HISS+SOC gives SrYSi [P4/nmm] a D(E) averaged from about 0.2 eV below to about 0.2 eV above EF of 0.835 states/eV per atom.
vdW-DF3-opt1 gives InZnGa6 [P4/mmm] a D(E) averaged from about 0.2 eV below to about 0.2 eV above EF of 0.358 states/eV per atom.
DFT (PBEsol) predicts that CrB-type VB has a D(E) averaged from about 0.2 eV below to about 0.2 eV above EF of 0.297 states/eV per atom, a mean Fermi speed of 4.053 10⁵ m/s, an orientationally averaged unscreened plasma frequency of 4.139 eV and a direction-averaged resistivity scaling figure of merit (ρ0λ) of 13.00 10⁻¹⁶ Ω m².
OFR2 predicts that orthorhombic NbHfN2 [Pmmn] has a D(E) averaged from about 0.2 eV below to about 0.2 eV above EF of 0.329 states/eV per atom.
r2SCAN meta-GGA gives A15 V3Si [Pm-3n] a D(E) averaged from about 0.2 eV below to about 0.2 eV above EF of 1.453 states/eV per atom.
OFR2 predicts that hexagonal Al3AuCa3Si2 [P-62m] (remark: doubtful) has a D(E) averaged from about 0.2 eV below to about 0.2 eV above EF of 0.179 states/eV per atom.
DFT-LDA gives V2Cu3Ir3 [P-6m2] a D(E) averaged from about 0.2 eV below to about 0.2 eV above EF of 0.697 states/eV per atom.
r2SCAN meta-GGA gives tetragonal NiNbGe [P4/nmm] (on the lattice of ZrNiGe) a D(E) averaged from about 0.2 eV below to about 0.2 eV above EF of 0.805 states/eV per atom, an orientationally averaged unscreened plasma frequency of 3.300 eV, an in-plane Drude plasma frequency of 3.418 eV, an unscreened plasma frequency along c of 3.050 eV, a direction-averaged resistivity scaling figure of merit (ρ0λ) of 13.89 10⁻¹⁶ Ω m² and a (ρλ)_ab of 12.85 10⁻¹⁶ Ω m².